Formula  Symmetry  System  Method  Remark  Result
4H-SiC  P6₃mc  oxygen–boron defect pair (O_C–B_Si), 4H phase, q = +1, Si and C lattice sites with 4 Si–C distances of 1.88–1.89 Å and 4 C–Si distances of 1.88–1.90 Å, respectively  r2SCAN  such values missed their lab check  initial-state C 1s binding-energy shift from the perfect crystal (mean over 3 atoms 2.2 Å from the defect's centre) 0.51 eV; initial-state Si 2p binding-energy shift from the perfect crystal (mean over 3 atoms 2.5 Å from the defect's centre) 1.29 eV; initial-state C 1s binding-energy shift from the perfect crystal (mean over 4 atoms 3.2 Å from the defect's centre) 0.58 eV; initial-state C 1s binding-energy shift from the perfect crystal (mean over 2 atoms 3.7 Å from the defect's centre) 0.49 eV; initial-state Si 2p binding-energy shift from the perfect crystal (mean over 3 atoms 3.8 Å from the defect's centre) 0.33 eV; initial-state C 1s binding-energy shift from the perfect crystal (mean over 2 atoms 4.0 Å from the defect's centre) 0.44 eV
C  Fd3̄m  silicon–nitrogen defect pair (Si_C–N_C), charge state -1  r2SCAN  such values missed their lab check  initial-state C 1s binding-energy shift from the perfect crystal (mean over 2 atoms 2.8 Å from the defect's centre) -1.27 eV; initial-state C 1s binding-energy shift from the perfect crystal (mean over 2 atoms 2.9 Å from the defect's centre) -0.92 eV; initial-state C 1s binding-energy shift from the perfect crystal (mean over 2 atoms 3.0 Å from the defect's centre, the lower in value of 2 sorts there) -0.75 eV; initial-state C 1s binding-energy shift from the perfect crystal (one atom 3.0 Å from the defect's centre, the higher in value of 2 sorts there) -0.66 eV; initial-state C 1s binding-energy shift from the perfect crystal (mean over 2 atoms 4.2 Å from the defect's centre) -1.02 eV